Calculated properties

1T-TiS$_2$, substitutional Ge on the S site (GeS), 1 in 18 by HSE -> computed energy separation between the highest filled and lowest empty states 0.000 eV
L12 Pd$_3$Ti, substitutional Li on the Ti site (LiTi), 1 in 8 by LAK (remark: doubtful: it includes the strain energy of another functional's geometry) -> energy of substitution 0.16 eV
Fe5Si2Ge (I4/mmm) by MACE-MPA-0 (machine-learned potential) -> polycrystalline transverse sound velocity 3.747 km s⁻¹, Debye temperature from elastic wave velocities 558.5 K
B$_4$PAsSb$_2$ (I$\bar{4}$2m), substitutional Bi on the Sb site (BiSb), 1 in 8 by HSEsol -> computed largest eigenvalue gap in the neighborhood of the Fermi level 1.202 eV, computed energy separation between the highest filled and lowest empty states 1.202 eV